Calculated properties

compound & symmetry & case & functional & remark & result \\
\hline
Mn$_4$Cu$_3$Al & #71 & at p = 6 GPa & r2SCAN & - & d$_{max}$ from Mn to its first coordination shell 2.828 Å; dilatation ΔV/V -2.715 % \\
CaMn$_2$NbO$_6$ & #1 & - & r2SCAN & - & bulk elastic modulus 139 GPa \\
Zr$_3$NbAl$_2$C$_2$ & #164 & - & r2SCAN & doubtful: it includes the strain energy of another functional's geometry & E$_f$ -0.7 eV atom⁻¹ \\
SrMgZn$_2$Ga$_2$ & #164 & - & OFR2 & doubtful: it includes the strain energy of another functional's geometry & E$_f$ -0.3 eV atom⁻¹ \\
Co$_2$ZrSi$_2$ & #139 & - & r2SCAN & - & bulk elastic modulus 200 GPa \\
TiSSe & #24 & - & PBEsol & without LO-TO splitting & highest phonon wavenumber at q = 0 (without LO–TO splitting) 420 cm-1 \\
B19 MoRh & #51 & - & vdW-DF3-opt2 & - & D(E) averaged from about 0.2 eV below to about 0.2 eV above E$_F$ 0.805 states/eV per atom; mean Fermi velocity ⟨v$_F$⟩ 5.031 10⁵ m/s \\
Cu$_2$ZnCl$_4$ & #121 & - & HSE06 & - & calculated energy band gap 3.1 eV \\
Ba$_3$Ni & #65 & - & PBEsol & - & frequency of the lowest Γ-point optical mode (negative values denote imaginary frequencies) 45.75 cm-1 \\
BAl$_4$P$_4$As & #82 & - & PBEsol & - & C$_{13}$ 69.68 GPa; C$_{33}$ 148.6 GPa; C$_{44}$ 68.68 GPa; Poisson's ratio (Hill) 0.260; empirically estimated Vickers hardness 8.171 GPa; longitudinal acoustic velocity (polycrystalline average) 7.704 km s⁻¹ \\
Co$_7$Sn & #225 & uniaxial strain ε = +2.4% along [110] & LAK & doubtful & mean atomic volume 13 Å³/atom \\
MnRhCoSi & #216 & (001) biaxial strain, ε = -2% & WC & - & net spin moment 1.2 μB per atom \\